Computed values

We ran DD-PBE0 on HSE06 geometries on a pair made of substitutional N on the O site and substitutional N on the O site in cubic indium(III) oxide (charge +3, spin 1/2, about C1 symmetry, nucleus: In with 5 O at 2.09 to 2.20 Å and 1 N at 2.45 Å, 3.25 Å from the atom with the most spin) and found that its quadrupolar coupling constant CQ of ¹¹⁵In is 172 MHz and its site spin magnetisation (Voronoi-cell integration) is 0.025 electrons.
When a vacancy of Zn next to a vacancy of Zn in InGaZnO4 in P2/m (Ga and Zn ordered in rows, charge -1, spin 1/2, about C1 symmetry, nucleus: In with 6 O at 2.08 to 2.27 Å, 2.27 Å from the atom with the most spin) is calculated with HSE06, the quadrupolar coupling constant CQ of ¹¹⁵In is -209 MHz, the nuclear quadrupole coupling asymmetry η is 0.62, the site spin magnetisation (Voronoi-cell integration) is 0.001 electrons, the l = 0 projected spin population in the atom's PAW sphere is -0.002 electrons and the integrated d spin density inside the atomic PAW sphere is 0.002 electrons.